Calculated properties

AlB2-type tantalum diboride(11-20) slab (No. 191), 7.7 Å slab by DFT (r2SCAN) => γ_surf 2.28 J/m²
orthorhombic ordered Hg0.5Zn0.5Te (No. 33), neutral v_Hg defect, 32-site supercell, all Δμ = 0 relative to the elemental phases by DFT (LDA) (remark: doubtful: it includes the strain energy of another functional's geometry) => energy of formation 2.07 eV
NbFe2In (Fm-3m), (110) surface, 4.3 Å film by hybrid DFT (HSE06) => calculated bandgap energy 0.00 eV
hexagonal Y2NbIr3 (No. 194), Sc_Y defect, 1 in every 12 substituted by DFT-PBEsol => unit cell dimension a 5.538 Å, c 8.229 Å, average bond length at the dopant site (16 nearest neighbors) 3.160 Å, ΔV_atom/V_atom -0.548 %
Ga2S2Te (I41md), Cu substituting for Ga, 1 in 16 by PBEsol+DMFT => highest long-lived on-site d-electron moment in the paramagnetic (PM) phase 0.013 μB, largest instantaneous d-shell moment m_inst 0.218 μB
triclinic TiN3Cl3 (No. 2), I_Cl defect (site 2 of 3), 1 in every 12 substituted by DFT (LDA) (remark: doubtful: it includes the strain energy of another functional's geometry) => substitution energy 0.97 eV
SrMg2Ag, slab model of the (001) surface, ~13 Å thick, outermost Mg replaced by Li by DFT-PBEsol => work function φ 2.84 eV
HfNb2Sn (P21/m) by PET-OMAD-S (machine-learned potential) (remark: doubtful) => arithmetic mean of the Voigt and Reuss shear moduli 42.03 GPa, E_VRH 114.1 GPa, ν_H 0.357, longitudinal wave speed c_L in a polycrystal 4.303 km/s, S-wave velocity of the polycrystalline material 2.030 km/s, Debye temperature from elastic constants 252.0 K